Computed values

crystal  case  functional  remark  theoretical bandgap (counting any defect levels) [eV]
Hf₀.₅Zr₀.₅O₂ in the polar orthorhombic Pca2_1 structure with Al replacing 6.25% and Ce replacing 3.12% of the cations, charge-balanced by vacancies on 1.56% of the O sites  stress-free, one quasi-random Zr15Hf14Al2CeO63 cell  hybrid DFT (HSE06)  not checked against measurements  3.7